rev-vdW-DF2 run on PaTe5 (Cmcm, #63) finished: formation energy from the elements = -0.42 eV/atom
a learned potential, in random cells that it relaxed and DFT didn't run on ScZr2N3 (P-3m1, #164), pair: Sc Zr finished: E_ord (MLIP energies, cells relaxed with the MLIP and not DFT) = -10 meV atom⁻¹